Calculated properties

W2Ta2S5Se3 in #8, neutral vacancy on the selenium sublattice (site 3 of 3), 24-atom cell | PBE+D3(BJ) | mean outward shift of the defect site's first shell of neighbours: -0.144 Å | largest shift of a host atom: 0.199 Å
Sn2SeTe in #166, (11-20) face, 6.5 Å film | DFT-PBE | work function: 4.07 eV